Calculated properties

r²SCAN predicts that hexagonal barium ruthenium oxide (Ba5Ru2O10) [P6_3/mmc] (remark: has imaginary modes) has a most imaginary phonon frequency of -112 cm-1 and a highest phonon frequency of 736 cm-1.